Computed values

Crystal  Space group  experiment  Functional  Result
HT-LiCoO2  -  -  BLYP  NAC-corrected ω_max at Γ 601 cm⁻¹
rock-salt SrSe  Fm-3m  zone-centre LO phonon 201 cm⁻¹  HSE06+D3  NAC-corrected ω_max at Γ 213 cm⁻¹; LO phonon frequency at Γ 213 cm⁻¹
orthorhombic K2SO4  Pnma, no. 62  -  B3LYP  NAC-corrected ω_max at Γ 1185 cm⁻¹
tetragonal BiOBr  P4/nmm, no. 129  -  HSE06+D3  NAC-corrected ω_max at Γ 549 cm⁻¹